DFT results

Crystal & Space group & System & Functional & Remark & Result \\
\hline
amorphous GeS2 & - & reaction Ge-S + H2S → Ge-SH + H-S of one molecule with one Ge-S bond, at one 2.22 Å bond picked as typical, with the attacked Ge bonded to 4 S, and the leaving S to 2 Ge at an angle of 106° to the bond, before the molecule comes & r²SCAN+rVV10 & a learned potential made the glass & Bader charge on the attacked Ge atom 1.41 e; net Bader charge on the departing S -0.70 e \\
clean Ge(001)-(2×1) surface, εxx = εyy = −3.0% & - & neutral Sb atom on Ge's site, 1.20 nm² surface cell & rev-vdW-DF2//r²SCAN+rVV10 & r2SCAN+rVV10 missed its lab check; includes a rearrangement of the surface; its electronic state is in doubt; the reference has a trapped carrier, so it depends on that one's depth & segregation energy from layer 9 to the surface layer, negative if favorable -1.83 eV \\
amorphous indium-zinc oxide (1:3 In:Zn) & - & O atom (bonded to 1 In and 3 Zn; 3.36 Å from the defect) at an O vacancy (charge 0; the missing O was bonded to 4 Zn; nearest metals Zn at 1.2 Å, Zn at 1.5 Å, Zn at 2.6 Å, Zn at 3.0 Å and Zn at 3.0 Å) & LAK on r²SCAN geometries & such values missed their lab check; a learned potential made the glass; it may ionize in a larger cell; includes a lasting rearrangement of the glass & ¹⁷O NMR quadrupolar coupling parameter C_Q -3.25 MHz \\
Mg1 O1 & - & Fe at the Mg position (Fe(Mg)), overall spin moment 4 μB when the defect charge is 0, 3 μB when it is -1 & HSE06 & - & (0/−1) acceptor level above the valence band 6.00 eV; (0/−1) acceptor level below the conduction band 0.54 eV \\
4H-SiC(0001), with one OH on each top Si atom & - & recoil ejection of H from the surface, kick along the outward normal to the H atom, which has 1 H-O bond to the surface and is outermost, 0.98 nm² cell at 0 K, one trajectory after a recoil of 6.218 eV & r²SCAN molecular dynamics & - & normal kinetic energy of the H atom at 1.63 fs 4.57 eV; normal kinetic energy of the H atom at 3.71 fs 1.79 eV; normal kinetic energy of the H atom at 8.23 fs 0.24 eV; normal kinetic energy of the H atom at 16.05 fs 0.22 eV; normal kinetic energy of the H atom at 23.72 fs 0.21 eV; normal kinetic energy of the H atom at 32.22 fs 0.19 eV \\
low-density a-InGaZnO4 (ρ = 5.24 g/cm³) & - & O atom (bonded to 1 Ga and 2 Zn; 3.41 Å from the defect) at interstitial H (charge +1; as a hydroxyl; nearest metals Zn at 2.4 Å, Zn at 2.4 Å, Zn at 2.7 Å, In at 2.8 Å and Ga at 2.9 Å) & LAK on r²SCAN geometries & such values missed their lab check; a learned potential made the glass; includes a lasting rearrangement of the glass; the sign means little, as η is near 1 & ¹⁷O NMR quadrupolar coupling parameter C_Q -3.72 MHz \\
reaction Rh(EtCp)(cod)* → Rh(cod)* + (EtCp)* on Rh(100) & - & cod: 1,5-cyclooctadiene & r²SCAN+rVV10//rev-vdW-DF2 & the same calculation in rev-vdW-DF2 missed its lab check; an adsorbed state has a lower form, perhaps behind a barrier; only an estimate, as no saddle converged & ETS − EIS, with the adsorbed reactant as initial state 0.27 eV \\
fluorinated α-Al2O3(0001), with 15.3 F per nm² & - & ligand transfer F* + Ga(NMe2)3 → NMe2* + GaF(NMe2)2, which hands NMe2 to a top Al atom (originally bonded to 3 O and 3 F), 1.37 nm² cell & ωB97M-V//r²SCAN+rVV10 & r2SCAN+rVV10 missed its lab check on barriers; a surface atom is also pulled from its site; no saddle was found; the product has a lower form & forward activation barrier starting from the adsorbed reactant 3.40 eV; highest overall barrier between any state and a later state, with the desorption step counted 3.40 eV \\
clean β-Ga2O3(010) surface & - & C atom (in C4H10Al; bonded to 3 H and C; 2.2 Å above the adsorbate-free surface's top heavy atom) of reacted AlEt3 (split into C4H10Al (on Ga and O) and C2H5 (on Ga)), surface coverage 0.73 nm⁻² & HSE06 ΔSCF on r²SCAN+rVV10 geometries & not checked against measurements; the surface is metastable, as it has a lower form; other products may be lower & C 1s XPS chemical shift vs. C bonded to 3 H and one C in gaseous triethylaluminium 0.41 eV \\
Ru2Al3 & I4/mmm & Be migration by the vacancy mechanism, on Ru's site, paired with a vacancy of Ru & optB86b-vdW on r²SCAN geometries & not checked against measurements; activation energies built on it missed their lab check & migration energy in the (001) plane 2.96 eV; upper bound on the 3D migration barrier 5.24 eV; energy of the highest solute–vacancy exchange transition state above the lowest-energy solute–vacancy pair 2.96 eV \\
the reaction TaBr* → Ta* + Br* on Al-terminated Al3Ta(110) precovered with 6.5 Al per nm² & - & 1.4 nm² cell & harmonic transition-state theory on optB88-vdW//rev-vdW-DF2 & the same calculation in rev-vdW-DF2 missed its lab check on clean surfaces' barriers; an adsorbed state may be short-lived; the barrier may be too high, as the path starts above the reactants' lowest state; the surface itself rearranges & base-10 logarithm of the per-site reverse rate constant in s⁻¹ at 300 °C and unit coverages 10.2 \\
NH2/NH3-terminated AlN(0001) (3:1, one adsorbate on each top Al atom) & - & C atom (bonded to 3 H and C; one of 3 alike) of intact adsorbed AlEt3, surface coverage 1.00 nm⁻² & PBEsol ΔSCF on r²SCAN+rVV10 geometries & its lab check passed, but had no case like this; the slab has an unscreened polarization field; the slab's own field lowers the top's lines by roughly 0.55 eV against the substrate's & EB(C 1s) (adsorbate-free surface E_vac = 0, calibrated to one experimental line) 288.24 eV \\
Si & - & substitutional Au adjacent to F at an interstitial site (Au(Si)–F(i)), most stable configuration of each charge state & HSE06 & the spin is unsure; it may have changed its form & defect level (0/-1) above Ev with -2% biaxial strain in the (001) plane, in the energetically preferred orientation 0.789 eV; defect level (0/-1) above Ev with +2% biaxial strain in the (001) plane, in the energetically preferred orientation 0.765 eV \\
GaN(10-10) with all Ga on-top sites singly occupied by NH2 and all N on-top sites by H & - & band of the free N-H stretch of hydrogen-bonded NH2 bonded to Ga (one mode per cell) at the reacting site after the step N-H* + HfCl4 → N-HfCl3* + HCl, cell area 1.0 nm² & rev-vdW-DF2 & the product may have lower forms & average length of the stretching bonds 1.025 Å \\
BN & F-43m & C on B's site next to a vacancy of B, charge +1, Cs symmetry & RPBE at r²SCAN's lattice & - & interatomic distance d_C–N from the defect C, averaged over 3 adjacent N atoms 1.493 Å \\
amorphous In-Zn oxide (In:Zn = 2:1) & - & In atom (bonded to 6 O at 2.07 to 2.42 Å), defect-free, quenched sample 8 & r²SCAN with semicore states & such values missed their lab check, which had only other elements; a learned potential made the glass & ¹¹⁵In quadrupole coupling C_Q (eQV_zz/h) 178 MHz \\